{"compound": "LuI3O9", "space_group": "P21/c", "method": "PBEsol+SOC", "calculated min. direct gap [eV]": 3.066}
{"compound": "karrooite (MgO5Ti2)", "system": "+1.6% biaxial strain in the (010) plane, other dimensions held", "method": "r2SCAN", "calculated min. direct gap [eV]": 3.257, "experimental value": "unstrained MgO5Ti2 (pseudobrookite, Cmcm): band gap = 3.4 eV"}
{"compound": "C2N4O4Te3", "space_group": "C2/c", "system": "at 1.5 GPa", "method": "MN12-SX", "calculated min. direct gap [eV]": 1.179}
{"compound": "P4S9", "space_group": "P21/c", "system": "-1% uniaxial strain along [100]", "method": "r2SCAN+D3(BJ)", "calculated min. direct gap [eV]": 2.840}
{"compound": "Pb7S6Se2Sn", "space_group": "P2/m", "system": "+3% biaxial strain in the (100) plane", "method": "LAK", "calculated min. direct gap [eV]": 0.599}
{"compound": "C14H18Ag2Cl4N2", "space_group": "C2/m", "system": "+1.5% biaxial strain in the (001) plane", "method": "HSE06+D3", "calculated min. direct gap [eV]": 1.754, "E(ε) − E(0) [meV/atom]": 0.165, "average in-plane stress (σxx + σyy)/2 (tensile > 0) [GPa]": 0.336}
{"compound": "Br2Cl4Rb2Te", "space_group": "I4/mmm", "system": "+0.8% uniaxial strain along [110]", "method": "TASK", "calculated min. direct gap [eV]": 3.388}
{"compound": "HgPb2S4Sn", "space_group": "C2/m", "method": "LC-ωPBE", "remark": "doubtful: the step to a band edge, which was taken from another method's bands, may not hold here", "calculated min. direct gap [eV]": 4.521}
{"compound": "Cd3Be2STe4", "space_group": "Cm", "system": "+1.5% shear strain between [010] and [100]", "method": "HISS", "calculated min. direct gap [eV]": 2.335}
{"compound": "zinc-blende AlAs", "space_group": "F-43m", "system": "-3% biaxial strain in the (001) plane, other dimensions held", "method": "HSE06@PBE", "calculated min. direct gap [eV]": 3.251, "experimental value": "unstrained AlAs (F-43m): smallest direct gap = 3.13 eV (Γ point)"}
{"compound": "GaO8Pb4Ta", "space_group": "Cmmm", "method": "MS0", "calculated min. direct gap [eV]": 1.982}
{"compound": "Ge2Pt3SiTi3", "space_group": "Imm2", "system": "-0.8% biaxial strain in the (001) plane", "method": "HSE06", "calculated min. direct gap [eV]": 1.810}
{"compound": "ordered W0.5Mo0.5Se0.25Te1.75", "space_group": "P3m1", "system": "+2% uniaxial strain along [1-100]", "method": "GW (G0W0@r2SCAN)", "calculated min. direct gap [eV]": 0.770}
{"compound": "CaO8P2Pb", "space_group": "C2/c", "system": "on the lattice of CaGeP2O8", "method": "HSE06", "calculated min. direct gap [eV]": 4.067, "median photon energy of the optical transitions [eV]": 11.83}
{"compound": "Be2HgZn2Te5", "space_group": "I-4m2", "method": "HSE06", "calculated min. direct gap [eV]": 2.048}
{"compound": "SSnTe", "space_group": "I212121", "method": "revTPSS", "calculated min. direct gap [eV]": 1.143}
{"compound": "Ba2O7Sb2", "space_group": "C2/m", "system": "on the lattice of Ba2As2O7", "method": "HLE17", "calculated min. direct gap [eV]": 3.153}
{"compound": "BaAg2SiTe3Se", "space_group": "Cmm2", "method": "HSE06", "calculated min. direct gap [eV]": 1.023, "directionally averaged hole effective mass (harmonic mean) [m_0]": 0.394}
{"compound": "okayamalite (B2Ca2O7Si)", "system": "+2% uniaxial strain along [100], other dimensions held", "method": "AM05", "calculated min. direct gap [eV]": 5.884}
{"compound": "Al3Ga3N7Sc", "space_group": "Cm", "system": "-4.5% uniaxial strain along [010]", "method": "HSE06", "calculated min. direct gap [eV]": 3.958}
{"compound": "Br6HfHg3Se2", "space_group": "P21/c", "method": "PBEsol", "calculated min. direct gap [eV]": 2.209}
{"compound": "C5H4N2O3Se2", "space_group": "P-1", "system": "on the lattice of C5H4N2O3S2", "method": "r2SCAN0", "calculated min. direct gap [eV]": 4.078}
{"compound": "ordered LiInTe1.5S0.5", "space_group": "C2", "method": "GW (G0W0@r2SCAN)", "calculated min. direct gap [eV]": 2.639}
{"compound": "BaLiS3Y", "space_group": "P21/m", "method": "GW (G0W0@PBE)", "calculated min. direct gap [eV]": 3.121}